## CsNbP$_{2}$O$_{8}$ (space group C2/m), conduction-band electrons
r2SCAN with spin–orbit coupling results
Seebeck coefficient α for a doping density of 1e+18/cm³ at 600 K: -707 μV/K
Seebeck coefficient α for a doping density of 1e+19/cm³ at 600 K: -509 μV/K
Seebeck coefficient α for a doping density of 1e+20/cm³ at 600 K: -314 μV/K
Seebeck coefficient α for a doping density of 1e+21/cm³ at 600 K: -138 μV/K

## Rb2CuVS4 (space group Fddd), holes
r2SCAN with spin–orbit coupling results
remark: The undoped crystal's own electrons and holes change the coefficient by 10 μV/K or more up to 10¹⁸ per cm³ at 900 K, and the second set's often at heavier doping and lower temperature too. Those values hang on the gap, and on giving electrons and holes the same relaxation time. r2SCAN usually makes a gap too narrow. HSE06 gives these bands a gap of 2.32 eV
Seebeck coefficient α for a doping density of 1e+18/cm³ at 600 K: 769 μV/K
Seebeck coefficient α for a doping density of 1e+19/cm³ at 600 K: 570 μV/K
Seebeck coefficient α for a doping density of 1e+20/cm³ at 600 K: 372 μV/K
Seebeck coefficient α for a doping density of 1e+21/cm³ at 600 K: 177 μV/K

## Hf$_{2}$TeS$_{6}$ (space group C2/m), conduction-band electrons
HSE06 with spin–orbit coupling results
Seebeck coefficient α for a doping density of 1e+18/cm³ at 600 K: -585 μV/K
Seebeck coefficient α for a doping density of 1e+19/cm³ at 600 K: -386 μV/K
Seebeck coefficient α for a doping density of 1e+20/cm³ at 600 K: -193 μV/K
Seebeck coefficient α for a doping density of 1e+21/cm³ at 600 K: -81 μV/K

## BiYCaSe$_{4}$ (space group P2/m), conduction-band electrons
r2SCAN with spin–orbit coupling results
Seebeck coefficient α for a doping density of 1e+18/cm³ at 600 K: -575 μV/K
Seebeck coefficient α for a doping density of 1e+19/cm³ at 600 K: -377 μV/K
Seebeck coefficient α for a doping density of 1e+20/cm³ at 600 K: -184 μV/K
Seebeck coefficient α for a doping density of 1e+21/cm³ at 600 K: -44 μV/K

## Al$_{2}$ZnTe$_{3}$Se (space group P1), conduction-band electrons
r2SCAN with spin–orbit coupling results
Seebeck coefficient α for a doping density of 1e+18/cm³ at 600 K: -454 μV/K
Seebeck coefficient α for a doping density of 1e+19/cm³ at 600 K: -269 μV/K
Seebeck coefficient α for a doping density of 1e+20/cm³ at 600 K: -138 μV/K
Seebeck coefficient α for a doping density of 1e+21/cm³ at 600 K: -72 μV/K

## ordered Mg$_{0.5}$Zn$_{0.5}$S (space group P-4m2), p-type carriers
HSE06 with spin–orbit coupling results
Seebeck coefficient α for a doping density of 1e+18/cm³ at 600 K: 730 μV/K
Seebeck coefficient α for a doping density of 1e+19/cm³ at 600 K: 532 μV/K
Seebeck coefficient α for a doping density of 1e+20/cm³ at 600 K: 336 μV/K
Seebeck coefficient α for a doping density of 1e+21/cm³ at 600 K: 157 μV/K

## Ag$_{2}$GeTe$_{2}$Se (space group Cmc2$_{1}$), conduction-band electrons
r2SCAN with spin–orbit coupling results
remark: The undoped crystal's own electrons and holes change the coefficient by 10 μV/K or more up to 10¹⁹ per cm³ at 600 K and up to 10²⁰ at 900 K, and the second set's often at heavier doping and lower temperature too. Those values hang on the gap, and on giving electrons and holes the same relaxation time. r2SCAN usually makes a gap too narrow. HSE06 gives these bands a gap of 0.53 eV
Seebeck coefficient α for a doping density of 1e+18/cm³ at 600 K: -135 μV/K
Seebeck coefficient α for a doping density of 1e+19/cm³ at 600 K: -161 μV/K
Seebeck coefficient α for a doping density of 1e+20/cm³ at 600 K: -138 μV/K
Seebeck coefficient α for a doping density of 1e+21/cm³ at 600 K: -73 μV/K

## CoZrP (space group Pnma), conduction-band electrons
HSE06 with spin–orbit coupling results
Seebeck coefficient α for a doping density of 1e+18/cm³ at 600 K: -25 μV/K
Seebeck coefficient α for a doping density of 1e+19/cm³ at 600 K: -26 μV/K
Seebeck coefficient α for a doping density of 1e+20/cm³ at 600 K: -33 μV/K
Seebeck coefficient α for a doping density of 1e+21/cm³ at 600 K: -47 μV/K

## chalcopyrite zinc silicon arsenide (space group I-42d), conduction-band electrons
HSE06 with spin–orbit coupling results
Seebeck coefficient α for a doping density of 1e+18/cm³ at 600 K: -586 μV/K
Seebeck coefficient α for a doping density of 1e+19/cm³ at 600 K: -390 μV/K
Seebeck coefficient α for a doping density of 1e+20/cm³ at 600 K: -207 μV/K
Seebeck coefficient α for a doping density of 1e+21/cm³ at 600 K: -89 μV/K

## BaP4Te2 (space group Pnma), holes
r2SCAN with spin–orbit coupling results
remark: The undoped crystal's own electrons and holes change the coefficient by 10 μV/K or more up to 10¹⁸ per cm³ at 900 K, and the second set's often at heavier doping and lower temperature too. Those values hang on the gap, and on giving electrons and holes the same relaxation time. r2SCAN usually makes a gap too narrow. HSE06 gives these bands a gap of 1.64 eV
Seebeck coefficient α for a doping density of 1e+18/cm³ at 600 K: 654 μV/K
Seebeck coefficient α for a doping density of 1e+19/cm³ at 600 K: 456 μV/K
Seebeck coefficient α for a doping density of 1e+20/cm³ at 600 K: 259 μV/K
Seebeck coefficient α for a doping density of 1e+21/cm³ at 600 K: 72 μV/K

## K$_{2}$SnN$_{6}$H$_{12}$ (space group R-3), conduction-band electrons
HSE06 with spin–orbit coupling results
Seebeck coefficient α for a doping density of 1e+18/cm³ at 600 K: -482 μV/K
Seebeck coefficient α for a doping density of 1e+19/cm³ at 600 K: -287 μV/K
Seebeck coefficient α for a doping density of 1e+20/cm³ at 600 K: -116 μV/K

## ZrMg$_{4}$N$_{4}$ (space group P-1), conduction-band electrons
HSE06 with spin–orbit coupling results
Seebeck coefficient α for a doping density of 1e+18/cm³ at 600 K: -457 μV/K
Seebeck coefficient α for a doping density of 1e+19/cm³ at 600 K: -263 μV/K
Seebeck coefficient α for a doping density of 1e+20/cm³ at 600 K: -100 μV/K